r2SCAN meta-GGA predicts that substitutional Al on the Si site (site 4 of 6) in Si$_6$Ge$_5$Sn [Pm] (on 1 of 24 sublattice sites) has a substitution energy E$_{sub}$ of 0.6 eV.

r2SCAN meta-GGA predicts that Pt$_2$FeNi$_2$Si$_2$ (platinum iron nickel silicide) [C2/m] has a formation enthalpy of -0.4 eV/atom.

DFT (PBEsol) predicts that Sc$_2$Zr$_2$N$_3$ (scandium zirconium nitride) [C2/m] has a mean density of states in a window of roughly ±0.2 eV centred on E$_F$ of 0.387 states/eV per atom, a modulus of rigidity (Hill average) of 116.0 GPa, an E$_{Hill}$ of 286.0 GPa, a Poisson's ratio (Voigt–Reuss–Hill average) of 0.233, an aggregate compressional wave velocity V$_P$ of 7.689 km/s and a transverse elastic wave velocity in the polycrystal of 4.534 km/s.

rMS-RPBEl gives the (11$\bar{2}$0) facet of BaSrCl$_4$ (barium strontium chloride) [R$\bar{3}$m] (10.0 Å slab) an E$_{vac}$ − E$_{VBM}$ of 6.2 eV.

r2SCAN meta-GGA gives a neutral Y vacancy in MgY3Sc3Se8 [R-3m] (30-atom cell, from the pure elements) a formation enthalpy of 1.7 eV.

DFT (PBEsol) gives the (10$\bar{1}$0) facet of BaGdO$_3$ (barium gadolinium oxide) [R$\bar{3}$c] (3.6 Å slab) (remark: doubtful: the cells may differ in a second way, such as a distortion that only some of them made, so their differences needn't come from the stated change) an E$_{vac}$ − E$_F$ of 4.3 eV.

HSE06 hybrid DFT gives the (10-10) surface of ScAuIn [P-62m] (11.0 Å film) (remark: doubtful: it includes the strain energy of another functional's geometry) a specific surface energy of 1.4 J m-2.

HSE06 hybrid DFT predicts that the Ba$_2$SeTe(100) surface [Pmmn] (11.9 Å slab) has a computed E$_g$ (direct) of 2.159 eV.